{"compound": "dissociative ionization of gaseous ZrF(OH)3 into Zr(OH)3 + F⁺ + 2 e⁻ by electron impact", "method": "CCSD(T)//ωB97X-D3(BJ)", "remark": "not checked against measurements", "thermodynamic threshold energy at 0 K [eV]": 24.03}
{"compound": "Li-Zr co-doped wurtzite GaN with 12.5% Li and 25% Zr on the cation sites", "system": "0 GPa, Ga30Zr12Li6N48 quasirandom supercell, single configuration", "method": "r2SCAN+rVV10", "remark": "not checked against measurements", "piezoelectrically stiffened longitudinal sound velocity along the c axis [km s⁻¹]": 6.32}
{"compound": "clean (111) facet of Cu", "system": "reaction [C4H9S]* + Hf(OtBu)4 → OtBu* + [C4H9S]Hf(OtBu)3* (Hf(OtBu)4 = tetrakis(tert-butoxo)hafnium) at a full inhibitor layer of butanethiol (bound by BuSH → C4H9S* + ½ H2; 6.1 per nm²), slab cell with a surface area of 1.48 nm²", "method": "rev-vdW-DF2//r2SCAN+rVV10", "remark": "not checked against measurements; a higher saddle may lie on the way; a surface atom is drawn up, over an unknown barrier; an inhibitor lifts off the surface, over an unknown barrier; an unconfirmed saddle", "ETS − E(separated reactants) [eV]": 2.20, "activation energy from the adsorbed state [eV]": 2.71}
{"compound": "chain-C6 adsorbed on Al/Ni-terminated NiAl(110)", "system": "chain-C6: a chain of bare carbon atoms", "method": "rev-vdW-DF2", "net adsorbate charge (Bader partitioning of the electron density) [e]": -1.96, "change in work function due to adsorption of one adsorbate per 0.94 nm² [eV]": 0.08, "highest harmonic vibrational frequency of the adsorbate [cm^-1]": 1860}